Computed values

| crystal | case | functional | remark | minimum segregation energy over all sites, relative to a substitutional site in bulk Cu (negative if bound) [eV] |
|---|---|---|---|---|
| fcc Cu Σ9 (114)[11̄0] symmetrical tilt grain boundary with Mg impurity | solute coverage of one atom per 1.08 nm² | GGA-PBEsol | the same calculation in r2SCAN missed its lab check | -0.51 |